DFT results

[r2SCAN] alpha-HGaO2 [Pnma], (010) surface, 7.4 Å film: ionization energy = 6.92 eV
[HSE06] LaYZnAl [F-43m]: DOS near EF (about ±0.4 eV) = 0.564 states/eV per atom
[HSE06] Y2NiAs2 [P6_3/mmc], (11-20) slab, slab thickness = 8.1 Å: electron affinity (EA) = 3.39 eV
[WC] trirutile-type MgBi2O6 (remark: doubtful: the k-points may have missed a band edge, or a crossing of bands): calculated E_LUMO − E_HOMO = 0.041 eV
[optPBE-vdW] CmCl3 [P63/m], (0001) surface, 8.2 Å film: maximum atom-resolved spin moment = 6.752 μ_B
[r2SCAN+SOC] Ti3Ru4Al [Pmmm]: DOS near EF (about ±0.4 eV) = 0.391 states/eV per atom
[r2SCAN] CuIn [P6_3/mmc], Ge on the In site, substituted fraction x = 1/12 (remark: doubtful: a reported test of magnetic order or of stability may not show what is said of it): DOS near EF (about ±0.4 eV) = 0.304 states/eV per atom
[HSE06] LaPd5P [P4/mmm], Se on the P site, substituted fraction x = 1/4: DOS near EF (about ±0.4 eV) = 0.306 states/eV per atom
[PBEsol] CaYSc2Se4 [P2/m], neutral Y-on-Ca antisite defect, 32-site supercell, all Δμ = 0 relative to the elemental phases: energy of formation = 0.29 eV
[PBEsol] LaPdGa2Si [C2], In substituting for Si, 1 in 5: DOS near EF (about ±0.4 eV) = 0.317 states/eV per atom
[PET-MAD-S 1.6 (machine-learned potential)] CuAg2AsS4 [C2]: mean atomic volume = 21.1 Å³ per atom
[PBEsol] In3PAs2 [Imm2]: bulk modulus K = 59 GPa
[PBEsol] BaLa2O2 [I4/mmm]: mean atomic volume = 33.0 Å³ per atom
[r2SCAN+rVV10+SOC] dinickel germanide [P-62m], Al on the Ge site (site 1 of 2), substituted fraction x = 1/9: DOS near EF (about ±0.4 eV) = 0.552 states/eV per atom
[PBEsol] Mg4Ti2SiGeN8 [Pm]: formation energy = -1.14 eV/atom
[PBEsol] Ca2CuFeO3Se [P4/nmm], (100) slab, slab thickness = 7.6 Å: DOS near EF (about ±0.2 eV) = 0.274 states/eV per atom, spin polarisation in the vicinity of the Fermi level = -57.27 %, maximum atom-resolved spin moment = 3.473 μ_B
[BEEF-vdW] Sn8Ge7Si [P1] (remark: doubtful): DOS near EF (about ±0.4 eV) = 0.120 states/eV per atom
[revTPSS] CdAs2 [I4122], Au substituting for Cd, 1 in 8 (remark: doubtful: it includes the strain energy of another functional's geometry): substitution energy E_sub = 1.05 eV
[PET-OMat-S (machine-learned potential)] Sc3Ir2Ni [P4/mmm] (remark: without LO-TO splitting): highest optical phonon frequency at Γ = 329 cm⁻¹
[r2SCAN] PtNiCu3 [Imm2], (110) slab, slab thickness = 8.4 Å: DOS near EF (about ±0.2 eV) = 0.652 states/eV per atom
[HSE06] LaYCo2 [Amm2], (010) slab, slab thickness = 4.0 Å: total magnetic moment per atom = 0.50 Bohr magnetons per atom
[LDA] CaTlI3, Cd on the Tl site in a sheet, substituted fraction x = 1/6 (remark: doubtful: it includes the strain energy of another functional's geometry): substitution energy E_sub = 1.56 eV
[HISS] Ca2Ag5Zn5 [Pmmm]: DOS near EF (about ±0.4 eV) = 0.361 states/eV per atom
[PBEsol] cubic titanium trialuminide, Nb on the Al site, substituted fraction x = 1/24: substitution energy E_sub = 0.02 eV